Within r2SCAN, Al-site Zr in normal spinel Al2MgO4 is found to have a Bader charge of the Zr atom in charge state +1 of 2.66 e, a Bader charge of the Zr atom in charge state 0 of 2.13 e and a Bader charge of the Zr atom in charge state -1 of 1.60 e.